First-principles data

PbMgOsO6 (lead magnesium osmium oxide) (space group P312) by r²SCAN => electrons per atom (filled shells, Pb 6s) 1.7, band centre from the Fermi level (filled shells, Pb 6s) -5.99 eV, electrons per atom (filled shells, Pb 6p) 0.8, band centre from the Fermi level (filled shells, Pb 6p) -4.43 eV, electrons per atom (filled shells, Os 5d) 4.7, band centre from the Fermi level (filled shells, Os 5d) -6.67 eV